DFT results

MoO2Br2 adsorbed on a full inhibitor layer of butanethiol (bound by BuSH → C4H9S* + ½ H2; 6.1 per nm²) on bare tungsten(110) (1.48 nm² periodic slab model) was studied in optB88-vdW//r2SCAN+rVV10 (remark: not checked against measurements; the adsorbed precursor is ionized, so this holds only at about one per cell), where its molecular adsorption energy (negative if bound) equals -0.83 eV.

The reaction Si3H8 → SiH(SiH3)2* + H* (with one of the surface's OH pulled off it and onto the Si in the product's settled form, so that the unit has no bond to the surface) on amorphous Al₂O₃ film surface with an areal OH density of 7.2/nm² (1.11 nm² periodic slab model) was studied in ωB97M-V//r2SCAN+rVV10 (remark: not checked against measurements; a product has no bond to the surface, and might desorb; one patch of a glass that a learned potential made; the slab has a lower form), where its reaction energy (from the separated reactants to the adsorbed products, with the surface annealed) equals -0.29 eV.

The reaction HfCp(NMe2)3 → Hf(C5H5)(NMe2)2* + NMe2* (HfCp(NMe2)3 = (cyclopentadienyl)tris(dimethylamido)hafnium) on clean amorphous HfO₂ (1.19 nm² supercell, gas pressure 10 Pa) was studied in transition-state theory on HSE06-D3(BJ)//r2SCAN+rVV10 (remark: r2SCAN+rVV10 missed its lab check on sticking probabilities; one patch of a glass that a learned potential made), where its log10 of the reverse rate constant in s⁻¹ (250 °C) equals -0.8 and its log10 of the reaction probability per collision (250 °C) equals 0.0.

Within transition-state theory on rev-vdW-DF2//r2SCAN+rVV10, bis(ethylcyclopentadienyl)ruthenium adsorbed on a full inhibitor layer of butyltrihydroxysilane (bound by Si(nBu)(OH)3 → SiC4H11O3* + ½ H2; 5.1 per nm²) on bare ruthenium(0001) (1.57 nm² periodic slab model) (remark: not checked against measurements; with estimated vibrations) is found to have a log10 of the rate constant of molecular desorption in s⁻¹ (150 °C) of 12.5.